hydroxylated α-cristobalite SiO2(101) (single silanols, 4.9 OH/nm²), band of the O-H stretch of OH bonded to Si (one mode per cell) at the reacting site before the step O-MoOCl3* + NH3 → O-MoOCl2(NH2)* + HCl (earlier: MoOCl4 binds at O-H and loses Cl as HCl), 1.6 nm² cell by GGA-PBEsol -> mean length of the stretching bonds 0.973 Å
(0001)-oriented β-Si3N4 with 6.0 NH2 and 6.0 NH surface species per nm², band of the symmetric N-H stretch of weakly hydrogen-bonded NH2 bonded to Si (4 modes per cell) at the reacting site before the step N-H* + HfCl4 → N-HfCl3* + HCl, 1.5 nm² cell by GGA-PBEsol -> mean length of the stretching bonds 1.023 Å
amorphous InGaZnO4 with 6.9 OH per nm², band of the Ti-Cl stretch of Cl bonded to Ti (mixed with the Ti-Cl stretch of Cl bonded to Ga and Ti; Zn-O stretch of OH bonded to two Zn; the lower in wavenumber of 2 such; one mode per cell) at the reacting site after the step O-H* + TiCl4 → O-TiCl3* + HCl, 1.2 nm² cell by r2SCAN+rVV10 (remark: one small patch, and a learned potential made the glass; the product may have lower forms) -> mean length of the stretching bonds 2.305 Å, Cartesian force constant between the bond's two atoms (along the bond) 7.8 eV/Å²
bare (0001)-oriented Ru, band of the symmetric Si-C stretch of CH3 bonded to Ru and Si (one mode per cell) at the reacting site after the step SiHMe3 → SiMe3* + H*, 1.0 nm² cell by GGA-PBEsol (remark: the product may have lower forms) -> mean length of the stretching bonds 1.930 Å
bare Mo(110), band of the O-C stretch of CH3 bonded to O (one mode per cell) at the reacting site before the step OMe* → H2C=O* + H* (earlier: OMe is adsorbed alone), 1.1 nm² cell by r2SCAN+rVV10 -> mean length of the stretching bonds 1.438 Å, Cartesian force constant between the bond's two atoms (along the bond) 17.3 eV/Å²
hydroxylated monoclinic HfO2(-111) with terminal and bridging OH densities of 2.3 and 2.3 nm⁻² respectively, band of the O-H stretch of OH bonded to Hf (one mode per cell) at the reacting site before the step O-H* + Ru(EtCp)(dmpd) → O-Ru(EtCp)* + Hdmpd (dmpd = 2,4-dimethylpentadienyl), 1.3 nm² cell by GGA-PBEsol -> mean length of the stretching bonds 0.972 Å
clean Si(001)-2×1, band of the antisymmetric B-H stretch of BH2 bonded to C and Si (one mode per cell) at the reacting site after the step BH3(g) → BH2* + H* (at the two atoms of one dimer (bare Si and bare C)), 2.4 nm² cell by rev-vdW-DF2 (remark: the product may have lower forms) -> mean length of the stretching bonds 1.206 Å
bare (110)-oriented W, band of the C-C stretch of CH2 bonded to C and Ru (mixed with the C-C stretch of CH3 bonded to C; one mode per cell) at the reacting site after the step Ru(dmbd)(CO)3 → Ru(dmbd)(CO)2* + CO* (dmbd = 2,3-dimethylbutadiene), 1.1 nm² cell by GGA-PBEsol (remark: the product may have lower forms) -> mean length of the stretching bonds 1.428 Å
Ge(100)-(2×1) surface made up of H–Ge–Ge–SH dimers with all SH groups on one side of the row, band of the S-H stretch of SH bonded to Ge (one mode per cell) at the reacting site before the step S-H* + SiMe3(NMe2) → S-SiMe3* + HNMe2, 1.3 nm² cell by GGA-PBEsol -> mean length of the stretching bonds 1.358 Å